DFT results

AgNi (space group R-3m), [0001] axis strained uniaxially by +1.5% | DFT-PBEsol | ⟨vF⟩: 3.082 10⁵ m/s | strain-induced change in total energy: 1.935 meV atom⁻¹ | tension-positive uniaxial stress: 3.171 GPa
ordered PbS₀.₇₅Te₀.₂₅ (space group Cm), 46% unlike-species pairs, P1 ordering | DFT (LDA) | average volume per atom: 27 A^3/atom
VZrS2Se2 (space group P-3m1) | DFT-PBE | computed energy gap: 0.0 eV
CoFe₂Pd (space group P4/mmm) | DFT-PBEsol | electronic density of states near the Fermi level (within about 0.2 eV): 0.706 states/eV per atom | ⟨vF⟩: 3.417 10⁵ m/s | electron spin polarization in an energy window around EF: -58.44 % | maximum atom-resolved spin moment: 2.833 μ_B